Computed values

When FeNiO6Re (P-421m) is calculated with r2SCAN+U, the heat of formation is -1.63 eV atom⁻¹.

We ran r²SCAN on Ba4Fe3TiO12 (Im-3) and found that its heat of formation is -2.50 eV atom⁻¹.